a free-standing (001) film of 2 cation layers cut from tetragonal (P42/nmc) Hf0.5Zr0.5O2, indexed on a 3.6 × 3.6 × 5.2 Å cell, Hf and Zr in alternate planes, with 2 H2O taken up on each face per 26 Å² cell
functional: r2SCAN+rVV10
remark: not checked against measurements; it may have no barrier to the lower form; the bare film was held to its symmetry; sensitive to the arrangement of H; only metastable
ionisation energy change ΔIE from the bare film (bulk band-edge reference, two-face average): -1.77 eV